Calculated properties

crystal & symmetry & system & method & remark & average electron effective mass [m₀] & experimental value \\
\hline
B2 TlCl & - & - & DFT (LDA) & - & 0.18 & electron mass = 0.56 m_e (polaron mass, cyclotron resonance) \\
LiSbF$_{6}$ & R-3 & - & DFT (r2SCAN) & - & 0.93 & - \\
GeSi3O8 & P3 & - & PBE+D3(BJ) & - & 0.62 & - \\
SrBa2F6 & P-3m1 & - & DFT (PBEsol) & - & 0.49 & - \\
ZrSiN2O & Cc & - & DFT (PBE) & - & 2.25 & - \\
Mg$_{2}$Ge$_{2}$N$_{3}$Cl$_{3}$ & R3 & +3.6% biaxial strain in the (10-10) plane & AM05 & - & 0.37 & - \\
SnGeSi$_{2}$O$_{8}$ & Immm & - & DFT (r2SCAN) & - & 0.33 & - \\
HfSnTe2Se2 & C2 & +1.5% uniaxial strain along [100], other dimensions held & DFT (PBE) & - & 0.59 & - \\
yttrium indium nitride (YIn$_{4}$N$_{5}$) & I4/m & +0.75% biaxial strain in the (001) plane & DFT (PBEsol) & - & 0.10 & - \\
Mg$_{3}$SeTe$_{2}$ & Imm2 & - & GLLB-SC & - & 0.22 & - \\
InGa$_{3}$Se$_{3}$S & P3m1 & +2% biaxial strain in the (0001) plane & DFT (PBEsol) & doubtful: the gap is so narrow that the bands may be inverted & 0.08 & - \\
Pb3ZrTi2O9 & Pmm2 & -1% biaxial strain in the (001) plane & DFT (PBEsol) & doubtful & 1.09 & - \\
Zn$_{2}$SnGeO$_{6}$ & R3 & - & revPBE+D3(BJ) & - & 0.20 & - \\
indium gallium oxide (InGaO$_{3}$) & Cm & - & DFT (PBEsol) & - & 0.19 & - \\
yttrium scandium aluminum nitride (YSc$_{3}$AlN$_{5}$) & Cm & - & vdW-DF & - & 0.30 & - \\
Sc2InGaO6 & P-6m2 & - & mBJ & - & 0.56 & - \\
Cu$_{2}$HOI & Pnma & - & PBE+D4 & - & 0.23 & - \\
indium gallium selenide (InGaSe$_{2}$) & - & two-dimensional (2D) nanosheet, +0.75% biaxial strain in its plane & DFT (PBE) & - & 0.16 & - \\
orthorhombic NbW2ReS8 & Pmm2 & - & rev-vdW-DF2 & - & 0.67 & - \\
Na$_{6}$AsPS$_{4}$Se$_{4}$ & P1 & -0.5% biaxial strain in the (001) plane & DFT (PBEsol) & - & 0.49 & - \\
Ga$_{3}$AlP$_{3}$As & Cm & - & GLLB-SC & doubtful & 0.33 & - \\
geikielite (MgTiO$_{3}$) & - & - & DFT (PBE) & doubtful & 3.73 & - \\
indium gallium aluminum oxide (In$_{2}$GaAlO$_{6}$) & P-6m2 & at 4 GPa & DFT (LDA) & - & 0.26 & - \\
barium hafnium zirconium oxide (Ba$_{2}$HfZrO$_{6}$) & P4/mmm & -2.4% biaxial strain in the (110) plane & DFT (PBEsol) & - & 0.46 & - \\
As4P3Cl3 & Pc & +0.75% biaxial strain in the (001) plane & PBE+D3(BJ) & - & 0.52 & - \\
potassium indium telluride (KInTe$_{2}$) & I4/mcm & - & DFT (LDA) & - & 0.24 & - \\
tantalum oxide (Ta$_{2}$O$_{5}$) & Pmmn & +2.25% uniaxial strain along [010] & DFT (PBEsol) & doubtful & 0.42 & - \\
rubidium palladium nickel sulfide (Rb$_{4}$Pd$_{3}$Ni$_{3}$S$_{8}$) & C2 & +2% biaxial strain in the (001) plane, other dimensions held & DFT (r2SCAN) & - & 1.06 & - \\
InAl3PAs3 & Pm & -2.4% uniaxial strain along [001] & PBE+D4 & - & 0.28 & - \\
LiNa7O4 & C2/m & - & DFT (PBEsol) & - & 0.32 & - \\
CaSb$_{2}$TiS$_{6}$ & R3 & - & PBEsol+U & - & 1.46 & - \\
Sc$_{2}$In$_{2}$BN$_{5}$ & Cm & - & DFT (PBEsol) & - & 0.25 & - \\